Mg3CdZn4S8 in Cm, neutral S vacancy (site 8 of 8), 32-atom cell, from the pure elements by SevenNet-0 (machine-learned potential) → formation energy 3.18 eV
Ge1 Sb2 Ti5 in C2/c, point defect In_Ge, site fraction 1/4 by r2SCAN+SOC (remark: doubtful: it includes the strain energy of another functional's geometry) → substitutional energy 1.58 eV
Al1 Ca1 H1 Si1 in P3m1, (11-20) surface, 8.2 Å thick by hybrid DFT (HSE06) → electron affinity 3.40 eV
Ge7 Si1 Sn8 in P3m1, neutral point defect Sn_i, periodic cell with 48 atoms by hybrid DFT (HSE06) → average DOS within approximately ±0.4 eV of the Fermi level 0.121 states/eV per atom
Cd3ZnSn2O8 in Imm2, Al substituting for Sn, 1 in 4 by hybrid DFT (HSE06) → computed largest energy gap near the Fermi level 1.485 eV, computed HOMO-LUMO energy gap ΔEHL 0.000 eV, largest atomic spin magnetic moment 0.207 μB
Ba8 Bi5 Te1 in I-4, neutral point defect Te_Bi (site 2 of 2), periodic cell with 28 atoms by SG4 (remark: doubtful: the average over energy may be far from the value at the Fermi level itself, and can even change the other way) → average DOS within approximately ±0.4 eV of the Fermi level 0.572 states/eV per atom
Bi1 Sb1 Sc2 Ti2 in I4mm by DFT (r2SCAN) → lattice parameter a 4.075 angstrom, unit cell dimension c 15.55 angstrom
Y2GaSnGe in P21/m, Al substituting for Ga, 1 in 6 by DFT (r2SCAN) → average DOS within approximately ±0.4 eV of the Fermi level 0.478 states/eV per atom
NbMoPt14 in P4/mmm by hybrid DFT (HSE06) → average DOS within approximately ±0.4 eV of the Fermi level 0.634 states/eV per atom
nickel monoaluminide (NiAl) in I4_1/amd, neutral point defect V_Al, periodic cell with 36 atoms by hybrid DFT (HSE06) → average DOS within approximately ±0.4 eV of the Fermi level 0.254 states/eV per atom
Cu1 Ge1 Ti1 in I4/mmm, (001) surface, 13.0 Å thick by DFT (r2SCAN) → average DOS within approximately ±0.2 eV of the Fermi level 0.500 states/eV per atom
C3 Nb1 Ta1 V1 in P3m1 by PET-OMat-S (machine-learned potential) → C44 200.9 GPa, νH 0.247